First-principles data

r²SCAN gives C3Mn2Mo4Zn3 in C2/c a magnetisation of 0.40 T and a spin polarisation at Fermi level of -16 %.

r²SCAN gives LaMg4Sc in Cm a magnetisation of 0.022 T and a spin polarisation at Fermi level of 1 %.

r2SCAN+U predicts that Ca3Ir2LaMn2O12 in P1 has a magnetisation of 0.25 T and a spin polarisation at Fermi level of 100 %.

r²SCAN predicts that AsCrSe in P2_13 has a magnetisation of 0.61 T.